Calculated properties

Within r2SCAN meta-GGA, PdO (Fm-3m, No. 225) is found to have a density of 8.87 g cm⁻³, a formation energy ΔEcp relative to the most competing phases of 420 meV atom⁻¹ and a cohesive energy of the solid of 3.64 eV per atom. Measurements on PdO (P42/mmc) find a density of 8.31 g/cm³ and a cohesive energy of 741 kJ/mol, or 3.84 eV per atom (heats of formation).

YCu3O6 (C2/m) was studied in r2SCAN+U+rVV10, where its density equals 5.51 g cm⁻³ and its formation energy ΔEcp relative to the most competing phases equals 138 meV atom⁻¹.

Within r2SCAN meta-GGA, SnCd3 (Pm-3m, No. 221) is found to have a density of 8.09 g cm⁻³, a formation energy ΔEcp relative to the most competing phases of 95 meV atom⁻¹, a cohesive energy of the solid of 1.52 eV per atom and a density of states at the Fermi energy of 0.43 per eV per atom.

Al7AgEr8O24 (P-1, No. 2) (no spin) was studied in r2SCAN0, where its density equals 8.25 g cm⁻³.